Simulation summary

Formula & Space group & Method & Imaginary dielectric function ε2 (interband only) at 3 eV & Imaginary dielectric function ε2 (interband only) at 5 eV \\
\hline
HoNi2B2 & C2/c & DFT-r2SCAN & 11 & 6.3 \\